formula, symmetry, theory, remark, result
Ba₅Pt₂Au, Cmcm, r2SCAN, -, average Ba Bader charge 1.02 e; average Pt Bader charge -1.81 e; average Au Bader charge -1.48 e
BaMg₂Zn₂Sn₂, R3̄m, r2SCAN, -, number of electrons in occupied 5p states per Ba atom 6.0; Ba 5p-band center vs. EF (occupied states) -14.16 eV; number of electrons in occupied 3d states per Zn atom 10; Zn 3d-band center vs. EF (occupied states) -7.80 eV; number of electrons in occupied 5s states per Sn atom 1.7; Sn 5s-band center vs. EF (occupied states) -7.51 eV
FeCoAs₆, C2/m, r2SCAN, -, shortest Co–As bond length 2.34 Å; shortest Fe–As bond length 2.36 Å
RbNaSc₂Cl₈, R3̄, r2SCAN+rVV10, -, formation energy per atom -2.33 eV/atom
C16H16N2O5Zn, P-1, r2SCAN+rVV10, -, electron effective mass 34.00 m₀
Cu₃(SeO₃)₂F₂, C2/m, r2SCAN+rVV10, -, log-log slope of magnetic moment versus volume 0.01; K 50.5 GPa
BaGdO₃, Imma, r2SCAN, -, "intraband plasma frequency 2.89 eV; Fermi-surface rms average of vF 4.40 ×10⁵ m/s; bulk resistivity × electron mean free path 27.3 ×10⁻¹⁶ Ω m²; ωp,min 2.73 eV; largest principal plasma frequency 3.01 eV; resistivity × MFP along the best axis 25.9 ×10⁻¹⁶ Ω m²"
ScCuZn₂, Cmcm, r2SCAN, -, hyperbolic window width 0.00 eV; average interband ε₂ between 800 and 2500 nm 38
Pd12Pt3Ag, P4/mmm, r2SCAN, -, number of electrons in occupied 4d states per Pd atom 9.3; Pd 4d-band center vs. EF (occupied states) -2.59 eV; number of electrons in occupied 5d states per Pt atom 8.9; Pt 5d-band center vs. EF (occupied states) -2.98 eV; number of electrons in occupied 4d states per Ag atom 9.8; Ag 4d-band center vs. EF (occupied states) -4.22 eV
Li₄RhO₄, P1̄, r2SCAN, -, valence-band effective DOS at 300 K 3.1e+20 cm⁻³; energy separation to the next valence band of the same spin 0.31 eV; absolute VBM↑–VBM↓ separation 0.28 eV
LiInCl4, C2/m, r2SCAN+rVV10, -, absolute value of the nuclear quadrupole coupling constant of indium 215 MHz; highest zero-field quadrupole resonance frequency of the In nuclei 35.8 MHz
La2Pt2In, Cmmm, r2SCAN, -, elastic stiffness constant C11 99.8 GPa; elastic stiffness constant C12 69.2 GPa; elastic stiffness constant C13 69.0 GPa; elastic stiffness constant C22 126 GPa; elastic stiffness constant C23 51.4 GPa; elastic stiffness constant C33 114 GPa
Bi₂Te₃ (bismuth(III) telluride), P3̄m1, r2SCAN+rVV10, -, VB1–VB2 splitting 0.30 eV
La₂PdInO₆, P2₁/c, r2SCAN shifted to the HSE06 gap, -, "computed E_onset − Eg 0.19 eV; direct-transition absorption onset at α = 10 × 10⁴ cm⁻¹ 2.21 eV; direct-transition absorption coefficient α(589 nm) 3.3 per μm; ideal solar cell efficiency η (thickness L = 0.5 μm, direct absorption) 20.6 %"
Fe₂Ni, P3̄m1, r2SCAN, -, formation energy per atom 0.00 eV/atom
CaPd₂Al, P6₃/mmc, r2SCAN, -, optical reflectivity R at 450 nm 43 %; optical reflectivity R at 550 nm 53 %; optical reflectivity R at 633 nm 66 %; optical reflectivity R at 650 nm 67 %
PaHSBr, R3m, r2SCAN+rVV10, -, net magnetic moment μ 0.25 μB per atom
Ba₅Ge₄, C2/m, r2SCAN, -, V/N 34.9 Å^3/atom
Mn₅Ge₃, I4/mcm, r2SCAN, -, average Mn Bader charge 0.52 e; average Ge Bader charge -0.87 e
MgTiCu₄Al₂, P4/mmm, r2SCAN, -, Bader volume averaged over Mg sites 5.3 Å^3; Bader volume averaged over Ti sites 10.0 Å^3; Bader volume averaged over Cu sites 18.3 Å^3; Bader volume averaged over Al sites 10.2 Å^3
SrCoIrGe₂, I4̄m2, r2SCAN, -, DOS at EF with SOC 0.29 per eV per atom
Sc₆Ru₅Au, Immm, r2SCAN, "metallic, and in good metals electrons carry most of the heat", bulk modulus divided by modulus of rigidity 2.36; compressional wave velocity 5.34 km/s; shear-wave speed cs 2.78 km/s; average sound speed v_avg 3.11 km/s; θD 362 K; minimum lattice thermal conductivity 0.93 W/(m·K)
C₁₁H₉NO₂Se, P1̄, r2SCAN+rVV10 shifted to the HSE06 gap, -, static index of refraction (electronic only) 1.81; clamped-ion dielectric permittivity ε(∞) 3.26; n(589 nm) 1.85; birefringence in the long-wavelength limit 0.192; birefringence (λ = 589 nm) 0.212; Abbe number 26
Ni9SiSb2, P4/mmm, r2SCAN, -, nearest-neighbour spacing d(Ni–Ni) 2.44 Å; shortest Ni–Si bond length 2.44 Å; shortest Ni–Sb bond length 2.57 Å